Calculated properties

gold monoselenide (Fmmm) by r2SCAN+D4 => total magnetic moment per atom 0.00 μB per atom
RuMg2Nd (Cmcm) by r²SCAN => atomic volume 22.2 Å3/atom
SnRu2Y2C (Immm) by GGA-PBEsol => atomic volume 19.7 Å3/atom
Y2SbTe (P4/mmm), (110) surface by r²SCAN => electron work function 3.18 eV